Calculated properties

| compound | symmetry | system | method | volume [Å³ per atom] |
|---|---|---|---|---|
| orthorhombic YSc$_3$InN$_5$ | Imm2 | at 15 GPa | MACE-MPA-0 (machine-learned potential) | 11.6 |